Calculated properties

- CsSi3As3 (space group Pbam, no. 55): r2SCAN+rVV10 d_NN(Si–As) 2.33 angstrom, nearest-neighbour spacing d(Si–Si) 2.33 angstrom, d_NN(Cs–As) 3.66 angstrom
- HfZrB4 (space group P6/mmm, no. 191): r2SCAN nearest-neighbour spacing d(B–B) 1.82 angstrom, d_NN(Hf–B) 2.51 angstrom, d_NN(Zr–B) 2.55 angstrom
- CuGaO2 (space group I-42d, no. 122): r2SCAN d_NN(Ga–O) 1.85 angstrom, d_NN(Cu–O) 2.10 angstrom
- Ba3SrSi2O8 (space group P-3m1, no. 164): r2SCAN d_NN(Si–O) 1.61 angstrom, d_NN(Ba–O) 2.42 angstrom, d_NN(Sr–O) 2.42 angstrom
- Ca3La2Ir2 (space group C2/m, no. 12): r2SCAN d_NN(La–Ir) 2.75 angstrom, d_NN(Ca–Ir) 3.07 angstrom
- TiTaPd6 (space group P4/mmm, no. 123): r2SCAN nearest-neighbour spacing d(Pd–Pd) 2.76 angstrom, d_NN(Ta–Pd) 2.76 angstrom, d_NN(Ti–Pd) 2.78 angstrom
- Ni6InAs (space group P4/mmm, no. 123): r2SCAN d_NN(Ni–As) 2.48 angstrom, nearest-neighbour spacing d(Ni–Ni) 2.48 angstrom, d_NN(Ni–In) 2.56 angstrom
- SrMgPt2Zn2 (space group P-3m1, no. 164): r2SCAN d_NN(Pt–Zn) 2.53 angstrom, d_NN(Mg–Zn) 2.84 angstrom, d_NN(Sr–Pt) 3.36 angstrom
- Y3NiIn5 (space group P-62m): r2SCAN d_NN(Ni–In) 2.81 angstrom, nearest-neighbour spacing d(In–In) 2.91 angstrom, d_NN(Y–Ni) 2.91 angstrom
- V4CrFe (space group P4/mmm): r2SCAN d_NN(V–Cr) 2.52 angstrom, d_NN(V–Fe) 2.52 angstrom
- SmYS2Br2 (space group Pmm2, no. 25): r2SCAN+rVV10 d_NN(Y–S) 2.74 angstrom, d_NN(Sm–S) 2.75 angstrom, d_NN(Y–Br) 2.82 angstrom, d_NN(Sm–Br) 2.86 angstrom
- K3Sm2ErS6 (space group C2/m, no. 12): r2SCAN+rVV10 d_NN(Er–S) 2.74 angstrom, d_NN(Sm–S) 2.81 angstrom, d_NN(K–S) 3.16 angstrom
- Sr4Bi4Mn2Nb4O23 (space group C2/m): r2SCAN+U d_NN(Nb–O) 1.87 angstrom, d_NN(Mn–O) 1.91 angstrom, d_NN(Bi–O) 2.22 angstrom, d_NN(Sr–O) 2.50 angstrom
- Ti2AuIn (space group P4/mmm, no. 123): r2SCAN d_NN(Au–In) 2.89 angstrom, nearest-neighbour spacing d(Ti–Ti) 2.89 angstrom
- Tm2ReC2 (space group Pnma, no. 62): r2SCAN d_NN(Re–C) 1.91 angstrom, d_NN(Tm–C) 2.45 angstrom
- Y3RhGe3 (space group C2/m, no. 12): r2SCAN d_NN(Rh–Ge) 2.47 angstrom, nearest-neighbour spacing d(Ge–Ge) 2.70 angstrom, d_NN(Y–Ge) 2.90 angstrom
- LaFe2Si (space group R-3m, no. 166): r2SCAN d_NN(Fe–Si) 2.38 angstrom, d_NN(La–Fe) 2.89 angstrom
- Li2FeO2 (space group C2/m, no. 12): r2SCAN+U d_NN(Li–O) 1.92 angstrom, d_NN(Fe–O) 2.02 angstrom
- LiRaYO3 (space group Cmcm, no. 63): r2SCAN d_NN(Li–O) 1.90 angstrom, d_NN(Y–O) 2.26 angstrom, d_NN(Ra–O) 2.85 angstrom
- Sr5Ge7 (space group P-62m): r2SCAN nearest-neighbour spacing d(Ge–Ge) 2.56 angstrom, d_NN(Sr–Ge) 3.08 angstrom
- ScTi3Rh4 (space group P4/mmm, no. 123): r2SCAN d_NN(Ti–Rh) 2.66 angstrom, d_NN(Sc–Rh) 2.76 angstrom
- Mg2NiNb2O8 (space group C2/c, no. 15): r2SCAN+U d_NN(Nb–O) 1.82 angstrom, d_NN(Mg–O) 1.97 angstrom, d_NN(Ni–O) 2.05 angstrom
- RbTlGe2Cl6 (space group C2/c, no. 15): r2SCAN+rVV10 d_NN(Ge–Cl) 2.30 angstrom, d_NN(Tl–Cl) 3.10 angstrom, d_NN(Rb–Cl) 3.22 angstrom
- RbPrBeF6 (space group P21/m): r2SCAN d_NN(Be–F) 1.54 angstrom, d_NN(Pr–F) 2.38 angstrom, d_NN(Rb–F) 2.86 angstrom
- Rh6PtZn (space group C2/m, no. 12): r2SCAN d_NN(Rh–Zn) 2.64 angstrom, nearest-neighbour spacing d(Rh–Rh) 2.66 angstrom, d_NN(Rh–Pt) 2.69 angstrom
- YMgIr (space group Pnma, no. 62): r2SCAN d_NN(Mg–Ir) 2.72 angstrom, d_NN(Y–Ir) 2.92 angstrom
- Y2PdZn3Ga4 (space group P-4m2, no. 115): r2SCAN d_NN(Zn–Ga) 2.40 angstrom, d_NN(Pd–Ga) 2.51 angstrom, d_NN(Y–Zn) 3.15 angstrom
- RaU2O7 (space group I41/amd): r2SCAN d_NN(U–O) 1.87 angstrom, d_NN(Ra–O) 2.93 angstrom
- TaFeNiPt (space group Pmmm, no. 47): r2SCAN d_NN(Ni–Pt) 2.64 angstrom, d_NN(Ta–Fe) 2.64 angstrom
- C4H16Ga2MnN4S4 (space group C2/c): r2SCAN+rVV10 d_NN(N–H) 1.02 angstrom, d_NN(H–C) 1.09 angstrom, d_NN(N–Mn) 2.25 angstrom, d_NN(Ga–S) 2.28 angstrom
- Hf2Pt2GaBi (space group I-42d, no. 122): r2SCAN d_NN(Hf–Pt) 2.64 angstrom, d_NN(Pt–Ga) 2.68 angstrom, d_NN(Pt–Bi) 2.79 angstrom
- Ba4PbSe5 (space group I4): r2SCAN+rVV10 d_NN(Pb–Se) 2.89 angstrom, d_NN(Ba–Se) 3.26 angstrom